* TaW3Mo8 (space group Cmmm): r2SCAN mean interband ε2 from 800 to 2500 nm 25
* YIrCu (space group Imma): r2SCAN states at the Fermi level 0.47 per eV per atom
* Co3RhPd (space group Cmcm): r2SCAN mean Bader basin volume (Co) 10.7 Å³, mean Bader basin volume (Rh) 15.3 Å³, mean Bader basin volume (Pd) 15.1 Å³
* Sc4Al3Ge (space group Pmm2): r2SCAN electrons per atom (filled shells, Ge 4p) 3.3, band centre from the Fermi level (filled shells, Ge 4p) -2.76 eV
* BaAg6Bi2 (space group P4/mmm): r2SCAN+rVV10 reflectance (450 nm) 52 %, reflectance (550 nm) 46 %, reflectance (633 nm) 45 %, reflectance (650 nm) 45 %
* NiCu2Sn4 (space group C2/m): r2SCAN reflectance (450 nm) 67 %, reflectance (550 nm) 66 %, reflectance (633 nm) 69 %, reflectance (650 nm) 69 %
* RhPdSi2 (space group Pmc21): r2SCAN colour CIELAB (L*) 72, colour CIELAB (a*) 0.00, colour CIELAB (b*) -4, colour CIELAB (C*) 4
* NaInSnSe4 (space group I-4): r2SCAN with spin–orbit coupling valence split off energy 0.36 eV, valence spin splitting 36 meV, valence spin splitting coefficient α 0.27 eV Å, conduction spin splitting 0.00 meV